We ran HISS on an O vacancy with added N near the interface of amorphous SiO2 on amorphous InGaZnO4 (model 2) (2.3 Å into the amorphous InGaZnO4 from interface 1) (remark: one site in one model; includes a wider rearrangement of the stack; an unsure charge correction; the same calculation in HSE06 missed its lab check) and found that its thermodynamic transition level ε(+3/+2) relative to the valence band maximum of amorphous InGaZnO<sub>4</sub> is 1.36 eV.
We ran r2SCAN on C_O defect near the interface between amorphous Al<sub>2</sub>O<sub>3</sub> and the amorphous InGaZnO<sub>4</sub> beneath it (1.2 Å deep in a-InGaZnO<sub>4</sub>, measured from interface 1) (remark: one site in one model; one charge is only metastable; the glass itself may hold the carrier; includes a wider rearrangement of the stack; the same calculation in HSE06 missed its lab check) and found that its thermodynamic transition level ε(+4/0) relative to the valence band maximum of amorphous InGaZnO<sub>4</sub> is 2.12 eV, its thermodynamic transition level ε(+3/+2) relative to the valence band maximum of amorphous InGaZnO<sub>4</sub> is 1.68 eV, its thermodynamic transition level ε(+2/+1) relative to the valence band maximum of amorphous InGaZnO<sub>4</sub> is 1.71 eV and its thermodynamic transition level ε(+1/0) relative to the valence band maximum of amorphous InGaZnO<sub>4</sub> is 1.92 eV.